With RPBE, we obtain for diffusion of the pair of substitutional Zr and a vacancy on Al sites along the Σ3 (112)[1-10] symmetric tilt grain boundary in L12 Al3Sc (remark: not checked against measurements) a defect formation energy at the boundary minus that of the same defect in bulk Al3Sc of -1.98 eV.
With PBEsol, we obtain for diffusion of the pair of substitutional Ta and a vacancy on Al sites along the coincidence interface of Al3Sc(111) with O-terminated α-quartz SiO2(0001) (3:4 coincidence cell, rotation angle 30°, SiO2 strained by 1.7% and 1.7%) (remark: the same calculation in r2SCAN missed its lab check; an idealized interface; a lower structure may exist) a defect formation energy at the boundary minus that of the same defect in bulk Al3Sc of -2.09 eV.